Calculated properties

Formula  Space group  Method  Result
AgAu$_4$Zn$_3$  P4/mmm  r²SCAN  N(E$_F$) 0.25 per eV per atom
NaCeSe$_2$  R-3m  r2SCAN+rVV10  ab-plane effective electron mass 7.8 m_0; electron effective mass along c 7.5 m_0
YCu$_2$Al$_2$  I4/mmm  r²SCAN  bulk resistivity times mean free path along the axis where the product is largest 12.6 ×10⁻¹⁶ Ω m²
Hf$_2$FeB$_2$  Cmmm  r²SCAN  ⟨V$_{Bader}$⟩(Hf) 12.5 Å³; ⟨V$_{Bader}$⟩(Fe) 15.8 Å³; ⟨V$_{Bader}$⟩(B) 10.5 Å³
Sr$_2$Mn(PO$_4$)(P$_2$O$_7$)  P2$_1$/c  r2SCAN+U  relative change in magnetic moment per unit volumetric strain, (dM/M)/(dV/V) 0.11; bulk modulus (K) 66.6 GPa
Ba$_2$RuAgN  P4/mmm  r2SCAN+rVV10  plasma frequency 4.05 eV; rms Fermi velocity ⟨v_F²⟩^(1/2) 6.15 ×10⁵ m/s; ρ$_{0λ}$ product 19.5 ×10⁻¹⁶ Ω m²; plasma frequency along the direction where it is lowest 2.49 eV; largest principal value of ω$_p$ 6.07 eV; ρλ product along the best axis 9.38 ×10⁻¹⁶ Ω m²
LaNiRuAs2  P4/nmm  r²SCAN  dip position in the reflection spectrum 570 nm; reflectance at the dip 44 %
SrAuIn  P-62m  r²SCAN  plasma frequency 4.26 eV; rms Fermi velocity ⟨v_F²⟩^(1/2) 6.00 ×10⁵ m/s; ρ$_{0λ}$ product 17.9 ×10⁻¹⁶ Ω m²; plasma frequency along the direction where it is lowest 3.97 eV; largest principal value of ω$_p$ 4.78 eV; ρλ product along the best axis 13.5 ×10⁻¹⁶ Ω m²